First-principles data

Trimethylindium adsorbed on a full inhibitor layer of butanethiol (bound by BuSH + OH* → C4H9S* + H2O; 3.3 per nm²), less one molecule per cell, on OH-terminated amorphous HfO<sub>2</sub> (6.7 OH nm⁻²) (1.19 nm² periodic slab, gas held at 10 Pa) was studied in transition-state theory on ωB97M-V//r2SCAN+rVV10 (remark: not checked against measurements; one patch of a glass that a learned potential made; with estimated vibrations), where its log10 of the equilibrium fractional coverage by the intact molecule, ignoring reactions (250 °C) equals -3.9.